With PBEsol, we obtain for Mg6SeTe5 (R3, rhombohedral) (+3% isotropic strain within the (10-10) plane) a lowest zone-center optical phonon frequency (negative if imaginary) of 39.48 cm^-1. With r2SCAN, we obtain for tetragonal rutile vanadium dioxide (4.5 GPa) a lowest zone-center optical phonon frequency (negative if imaginary) of -277.9 cm^-1. With LDA, we obtain for Ag7Sn (Fm-3m, cubic) a lowest zone-center optical phonon frequency (negative if imaginary) of 70.36 cm^-1. With r2SCAN, we obtain for α-calcium fluoride (+3% isotropic strain within the (110) plane) a lowest zone-center optical phonon frequency (negative if imaginary) of 210.8 cm^-1, a mean phonon thermal conductivity κph at a temperature of 300 K of 6.630 W/m·K and a direction-averaged lattice contribution to the thermal conductivity at room temperature with every element isotopically pure of 6.654 W/m·K. As measured, unstrained CaF2 (Fm-3m) has a thermal conductivity of 9.7 W/(m K) (Kodak Irtran 3). With PBEsol, we obtain for CoPdNi2 (R3m, rhombohedral) (+2.4% isotropic strain within the (0001) plane) a lowest zone-center optical phonon frequency (negative if imaginary) of 83.23 cm^-1. Calculations on Zn2STe (P3m1, trigonal) (+1.2% isotropic strain within the (11-20) plane) with PBEsol yield a lowest zone-center optical phonon frequency (negative if imaginary) of 28.69 cm^-1. With PBEsol, we obtain for MgFeO4 (Pnc2, orthorhombic) (at the lattice parameters of MgRuO4) a lowest zone-center optical phonon frequency (negative if imaginary) of 107.3 cm^-1. With r2SCAN, we obtain for Ta3VCr8 (P-4m2, tetragonal) a lowest zone-center optical phonon frequency (negative if imaginary) of 110.7 cm^-1. With HSE06, we obtain for IrPt (P4/nmm, tetragonal) (at the lattice parameters of FePt) (remark: doubtful: it relaxed to a cell whose proportions differ from the given one's by over 8%) a lowest zone-center optical phonon frequency (negative if imaginary) of 113.1 cm^-1. With r²SCAN+D3(BJ), we obtain for Sb2SSeTe (P2_1/m, monoclinic) a lowest zone-center optical phonon frequency (negative if imaginary) of 27.33 cm^-1. With r2SCAN, we obtain for rock-salt yttrium mononitride (Fm-3m, cubic) (+3% [001] uniaxial strain) a lowest zone-center optical phonon frequency (negative if imaginary) of -32.27 cm^-1. With r2SCAN, we obtain for Ra2CdSeO6 (Fm-3m, cubic) (at the lattice parameters of Ra2ZnSeO6) a lowest zone-center optical phonon frequency (negative if imaginary) of 110.2 cm^-1.